Simulation summary

Calculations on one impact of a neutral 50 eV Ar atom on Si(100)-(2×1) with Br-saturated dimers (1 Br on each dimer Si) (incident at 30° from the normal, on a line that passes 1.73 Å from Br 2.1 Å above the top and 1.54 Å from Si 1.2 Å below the top, slab at 0 K, depths below the host's highest atom, negative above it) with r2SCAN molecular dynamics (remark: one trajectory, not a mean) yield a net potential-energy increase ΔEp after 27.5 fs of 9.80 eV, a net potential-energy increase ΔEp after 32.3 fs of 4.28 eV, a net potential-energy increase ΔEp after 53.1 fs of 23.23 eV, a net potential-energy increase ΔEp after 222 fs of 28.01 eV, a net potential-energy increase ΔEp after 384 fs of 25.72 eV and a net potential-energy increase ΔEp after 555 fs of 23.12 eV. Calculations on an O atom (bonded to 4 In; 3.89 Å from the defect) at an O vacancy (charge +2; the missing O was bonded to 3 In; nearest metals In at 2.3 Å, In at 2.4 Å, In at 2.8 Å, In at 3.6 Å and In at 3.6 Å) in amorphous phase of In-Ga-Zn-O with 4:1:1 cation stoichiometry with DFT-r2SCAN (remark: such values missed their lab check; a learned potential made the glass; includes a lasting rearrangement of the glass) yield a C_Q(¹⁷O) of 4.30 MHz and an EFG asymmetry parameter η of 0.61. With harmonic transition-state theory on RPBE//rev-vdW-DF2, we obtain for the reaction NiCp(NO)* → Ni(cyclo[CCHCHCHCH])(NO)* + H* on Si-terminated NiSi2(111) precovered with 2.6 N(CH3)2 per nm² (1.15 nm² cell) (remark: the barrier may be too low, as DFT didn't follow the whole path; may be too fast, as any rise to the separated fragments isn't counted) a base-10 logarithm of the reaction probability per incident gas molecule at 300 °C, if not blocked by the layer of -25.7. Calculations on Ta in an interstitial position in 4H-carborundum (4H polytype, charge +2, spin 1/2, about Cs symmetry, nucleus: Si with 3 C at 1.76 to 1.92 Å and 1 Ta at 2.26 Å, 2.26 Å from the atom with the most spin) with DFT-HSE06 (remark: the isotropic part lacks core polarization) yield an eigenvalue of A(²⁹Si) closest to zero of 7.30 MHz, a median-magnitude eigenvalue of A(²⁹Si) of 8.11 MHz and a ²⁹Si HF tensor principal value Aii (largest in magnitude) of 15.8 MHz. Calculations on CH3OH* → CH2OH* + H* on Mo(321) precovered with 3.6 N(CH3)2/nm² (1.11 nm² cell) with RPBE//rev-vdW-DF2 yield a reverse reaction barrier with respect to separately adsorbed products of 0.94 eV, a transition-state energy relative to the gas-phase reactant of 1.63 eV and a transition-state energy relative to that on the clean surface, both referenced to the gas phase of 1.25 eV. With HSE06 on r2SCAN geometries, we obtain for a Ga atom (bonded to 5 O; 3.78 Å from the defect) at an O vacancy holding one H (charge +1; as H on metal; the missing O was bonded to 4 In; nearest metals In at 2.0 Å, In at 2.5 Å, In at 2.6 Å, In at 3.4 Å and In at 4.2 Å) in amorphous phase of In-Ga-Zn-O with 10:1:1 cation stoichiometry (remark: such values missed their lab check; a learned potential made the glass) a C_Q(⁷¹Ga) of 24.9 MHz. With HSE06 on r2SCAN geometries, we obtain for a Ga atom (bonded to 5 O; 3.46 Å from the defect) at an O vacancy holding one H (charge +1; as H on metal; the missing O was bonded to 1 In, 1 Ga and 2 Zn; nearest metals Zn at 1.9 Å, Zn at 2.0 Å, Ga at 2.4 Å, In at 2.4 Å and Zn at 2.9 Å) in amorphous In-Ga-Zn oxide (In:Ga:Zn = 1:3:6) (remark: such values missed their lab check; a learned potential made the glass) a C_Q(⁷¹Ga) of -27.5 MHz. Calculations on a Ga atom (bonded to 4 O; 2.53 Å from the defect) at an O vacancy with one H 2.1 Å away (charge -1; as H on metal; the missing O was bonded to 2 Ga and 1 Zn; the metals nearest to the vacant site are Ga at 1.4 Å, Ga at 1.4 Å, Zn at 1.9 Å, Ga at 3.8 Å and In at 3.8 Å) in low-density amorphous InGaZnO4 (5.24 g/cm³) with HSE06 on r2SCAN geometries (remark: such values missed their lab check; a learned potential made the glass; metals trap two of the electrons, and in HSE06 such forms are almost never as stable as charge +1) yield a C_Q(⁷¹Ga) of -16.1 MHz. With RPBE//rev-vdW-DF2, we obtain for CH3CH2CH3* dissociation to CH3CH2CH2* + H* on the CoSi2(110) surface exposing both Co and Si (remark: not checked against measurements) a ΔE of reaction with adsorbates at infinite separation of 0.39 eV. With RPBE on rescaled rev-vdW-DF2 geometries, we obtain for B_Ni in NiAl(100) (Al-terminated, site depth 1.4 Å) (B relaxes off the site) (remark: the same calculation in rev-vdW-DF2 missed its lab check on pure metals; the clean slab may be magnetic) an E_f(B_Ni) vs. BH3(g) − 3/2 H2(g) and FM solid Ni of 0.25 eV. Calculations on the reaction of [Ge(OH)5]⁻ with C7H6O3 in water to give [Ge(C7H4O3)(OH)3]⁻ and 2 H2O (ligand, in any protonation state: salicylate) with r2SCAN-D4/SMD//B3LYP-D4 with no outer waters (remark: not checked against measurements, and ωB97M-V/SMD's mean absolute error on binding constants is 9.3 log units) yield a log K at 25 °C of 5.7. Calculations on Bi replacing Ga in β-gallium sesquioxide in C2/m (on the Ga site with 6 O neighbours at a mean 2.00 Å, net spin 1 μB at charge +1 and 0 μB at charge 0) with r2SCAN + one-dimensional multiphonon theory with HSE06 coupling (remark: the host also self-traps holes; such values missed their lab check badly, and real capture can be far faster) yield a direct non-radiative multiphonon capture cross-section for holes at 300 K, defect initially in charge state 0 of 1.2e-17 cm². Calculations on polar orthorhombic (Pca21) HfO2 with Se on 1.56% of the anion sites (stress-free, Hf32O63Se cell, uniform polarization reversal with the polar and spacer layers swapping roles) with DFT (LDA) (remark: the same calculation in r2SCAN+rVV10 missed its lab check; real films switch at far lower fields) yield a forward-switching intrinsic Ec, from the steepest gradient of the energy–polarization path of 15.3 MV/cm and a backward-switching intrinsic Ec, from the steepest gradient of the energy–polarization path of 14.6 MV/cm. Calculations on the antipolar Pbca polymorph of Hf0.5Zr0.5O2 containing 6.25% aluminum in its cation sublattice and 3.12% chlorine in its anion sublattice (stress-free, one quasi-random Hf15Zr15Al2O62Cl2 cell) with r2SCAN+rVV10 yield an effective coordination number of Al of 4.2, a mean bond length at Al sites of 1.857 Å, an effective coordination number of Hf of 6.6, a mean bond length at Hf sites of 2.132 Å, an effective coordination number of Zr of 6.6 and a mean bond length at Zr sites of 2.148 Å. Calculations on an O atom (bonded to 1 In and 2 Ga; 3.64 Å from the defect) at interstitial H (charge -1; as a hydroxyl; nearest metals Ga at 2.3 Å, Zn at 2.6 Å, Ga at 2.6 Å, In at 2.8 Å and Zn at 2.9 Å) in amorphous phase of In-Ga-Zn-O with 1:4:1 cation stoichiometry with DFT-r2SCAN (remark: not checked against measurements; a learned potential made the glass; metals trap two of the electrons, and in HSE06 such forms are almost never as stable as charge +1; includes a lasting rearrangement of the glass; without the cell's charged background, about 0.2 eV higher per unit of positive charge; with the core hole its sign may differ) yield an initial-state O 1s core-level shift (CLS) from the mean O binding energy in the defect-free film of -0.19 eV and an initial-state O 1s core-level binding energy shift relative to the same atom in the defect-free structure of -0.05 eV. Calculations on an O atom (bonded to 2 In and 1 Ga at 1.82 to 2.06 Å) in amorphous ternary oxide containing indium and gallium in a mole ratio of 2 to 1 (defect-free, quenched sample 7) with r2SCAN with semicore states (remark: such values missed their lab check; a learned potential made the glass) yield a C_Q(¹⁷O) of 4.80 MHz. With PBE0-D3(BJ)/SMD//B3LYP-D4, we obtain for the aqueous cleavage of the Si-C bond of Si(OH)2F-CH2SiH3 (a cluster model of SiC or SiCO) by water (helped by ethylenediamine) (3 further explicit waters, etchant at 1 mol/L, associative path) (remark: this method missed its lab check) a Δ‡G at 25 °C (greatest increase from the reactants or any preceding local minimum) of 119.3 kJ/mol and a log10 of the pseudo-first-order Eyring rate constant per bond in s⁻¹ at 25 °C and 1 mol/L etchant of -8.1. Calculations on an interstitial C defect in the near-interface region of a SiO2/4H-SiC(11-20) stack (1.3 Å into the amorphous SiO2 from interface 2, bonded to 1 C + 1 H + 1 O + 1 Si at charge +2, bonded to 1 O + 2 Si at charge -2) with DFT-HSE06 (remark: one site in one model; the defect moves or rebonds away from this site; this method missed its lab check) yield a defect level (+2/0) above EV of 4H-SiC of 0.77 eV, an ε(+2/0) relative to the conduction band minimum of 4H-SiC, measured downward of 2.36 eV, a (+2/0) charge transition level above the VBM of amorphous SiO2 of 2.91 eV and a thermodynamic transition level (+2/0), energy below the conduction band minimum of amorphous SiO2 of 4.56 eV. With HISS, we obtain for a complex of Fe replacing Ga and Ge replacing Ga in wurtzite gallium mononitride (net spin 5 μB at charge +1 and 4 μB at charge 0) (remark: such values missed their lab check) a structural relaxation energy of the q = +1 state from the atomic positions of the q = 0 state of 0.62 eV, a HR factor, q = +1, starting at the q = 0 geometry of 8.6, a ħΩ (charge +1, +1/0 configuration coordinate) of 68 meV, a structural relaxation energy of the q = 0 state from the atomic positions of the q = +1 state of 0.61 eV, a HR factor, q = 0, starting at the q = +1 geometry of 8.8 and a ħΩ (charge 0, +1/0 configuration coordinate) of 64 meV. Calculations on Zn replacing Ga in tetragonal GaAlSb2 in P-4m2 (an ordered alloy, in the growth that favours it most, with chemical potentials relative to the elements of 0 eV for Zn and -0.3 eV for Ga) with r2SCAN+rVV10 with HSE06 band edges (remark: not checked against measurements) yield a formation energy (charge -1, Fermi level at VBM) of 0.54 eV and an E_form (EF at midgap) of -0.01 eV. With rev-vdW-DF2//r2SCAN+rVV10, we obtain for the etch step (*Ge)2(*GeH)Ge(OH) + HBr(g) → (*Ge)2(*GeH)GeBr + H2O(g) (HBr replacing OH) on (OH + H)/Ge(100)-(2×1) (one pair on each dimer, every OH on the same side of the row) (at the Ge that starts bonded to O at 1.80, Ge at 2.44, Ge at 2.45 and Ge at 2.52 Å, whose 1.80 Å bond breaks, 1.28 nm² cell) (remark: not checked against measurements; a proton is already shared or passed in the adsorbed state) an E_ads = E(surface + reactant) − E(surface) − E(reactant) of -1.01 eV. With HISS, we obtain for zinc substituting for aluminum near the interface of amorphous Al2O3 on amorphous In3GaZn2O8 (0.3 Å into the amorphous Al2O3 from interface 1, at a site bonded to 4 O) (remark: one site in one model; the same calculation in HSE06 missed its lab check) a (0/-1) charge transition level above the VBM of amorphous In3GaZn2O8 of 1.44 eV. Calculations on Pca2₁ HfO2 with Al on 12.5% and W on 6.25% of the cation sites (stress-free, one quasi-random Hf26Al4W2O64 cell, uniform polarization reversal with oxygen crossing the cation planes, through Pbcm) with DFT (LDA) (remark: not checked against measurements) yield a ferroelectric switching barrier of 151.8 meV per formula unit, an energy difference between the reversed and initial states at fixed dopant positions of -1.2 meV per formula unit and a c-axis spontaneous polarization, half the polarization change on switching of 77.0 μC/cm2. Calculations on Zr on Si's site next to interstitial O in alpha-quartz SiO2 in P3221 (net spin 1 μB at charge +1 and 0 μB at charge 0) with DFT-r2SCAN (remark: it has rearranged away from the named sites; from an extrapolated curve; such values missed their lab check) yield a structural relaxation energy of the q = +1 state from the atomic positions of the q = 0 state of 1.44 eV. Calculations on an O atom (bonded to 1 In and 3 Zn; 3.41 Å from the defect) at interstitial H (charge -1; as H on metal; nearest metals Zn at 1.6 Å, Zn at 1.9 Å, In at 2.2 Å, Zn at 3.0 Å and Zn at 3.1 Å) in amorphous In-Zn oxide (In:Zn = 1:3) with LAK on r2SCAN geometries (remark: such values missed their lab check; a learned potential made the glass; usually not the lowest form at this charge; the sign means little, as η is near 1) yield a C_Q(¹⁷O) of 1.70 MHz. With LAK on r2SCAN geometries, we obtain for InAs (F-43m) at a substitutional Sn doping level of 2.8×10²⁰ cm⁻³ (As-site dopant fraction x = 1.56%) (periodic array of neutral dopants, at the undoped r2SCAN+rVV10 lattice, no spin-orbit coupling) (remark: not checked against measurements; its carriers are neither clearly free nor bound) a band velocity relative to the undoped band's, corrected for the dopant array's band folding, valence band, at the level one hole per dopant would reach of 0.81, a spectral weight kept by the valence band after unfolding, at the nominal EF for one hole per dopant of 53 %, a Sn share of the valence band at the Fermi level for one hole per dopant of 16 % and a valence-band projection onto the replaced host atom prior to doping, at the Fermi level of one hole per dopant of 1.1 %. With DFT-PBEsol, we obtain for vacancy-mediated Cu diffusion on the Zn sublattice in cubic zinc monosulfide (path: the lowest for long-range travel, charge -3) (remark: the pair may not be bound; not checked against measurements) a lowest principal value of the elastic dipole difference, saddle point minus orientation-averaged ground state (positive = expansive) of -3.6 eV, an intermediate principal component of the activation elastic dipole, saddle point minus orientation-averaged ground state (positive if it expands the crystal) of -0.6 eV and a maximum eigenvalue of the elastic dipole difference P_saddle − ⟨Pgs⟩, with ⟨ ⟩ the average over orientations (positive = expansive) of 2.8 eV. Calculations on gaseous SiF3(iPr-amd) (name: (N,N'-diisopropylacetamidinato)trifluorosilane) with ωB97M-V//ωB97X-D3(BJ) yield a N 2p weight in the hole orbital created by vertical ionization of 82 %, a C 2p weight in the hole orbital created by vertical ionization of 11 % and a √⟨r²⟩ of the orbital emptied upon vertical ionization of 1.9 Å. Calculations on the recoil ejection of O from the surface of clean rutile TiO2(110) surface (kick along the outward normal to the O atom, which has 2 O-Ti bonds to the surface and is outermost, 1.15 nm² cell at 0 K) with DFT-r2SCAN (remark: not checked against measurements) yield an unrelaxed removal energy of neutral O (all atoms fixed) of 8.17 eV. With ωB97M-V/C-PCM//B3LYP-D4, we obtain for F⁻-induced Si–Ge bond scission in the SiGe model cluster SiH2(GeH3)-GeH3 in water (4 further explicit waters, etchant at 1 mol/L, associative path) (remark: this method missed its lab check) a product-complex free energy at 25 °C, referenced to the free reactants of -23.3 kJ/mol. With DFT-r2SCAN, we obtain for a Ga atom (bonded to 5 O; 3.97 Å from the defect) at an O vacancy (charge 0; the missing O was bonded to 3 In and 1 Ga; nearest metals Ga at 1.6 Å, In at 2.0 Å, In at 2.6 Å, In at 2.6 Å and In at 3.6 Å) in amorphous phase of In-Ga-Zn-O with 3:2:1 cation stoichiometry (remark: not checked against measurements; a learned potential made the glass; with the core hole its sign may differ) an initial-state Ga 1s core-level shift (CLS) from the mean Ga binding energy in the defect-free film of -0.16 eV and an initial-state Ga 1s core-level binding energy shift relative to the same atom in the defect-free structure of -0.02 eV. With rev-vdW-DF2, we obtain for the reaction Ti(HN(CH3)2)(N(CH3)2)(NH2)(Cp)* → Ti(N(CH3)2)(NH2)(Cp)* + HN(CH3)2* on N/Ti-terminated TiN(100) (remark: this method missed its lab check) an activation barrier relative to the adsorbed reactant of 0.33 eV.